{"formula": "Heusler Rh₂MnGe", "sg": "Fm3̄m", "xc": "PBEsol", "formation energy [eV/atom]": -0.42}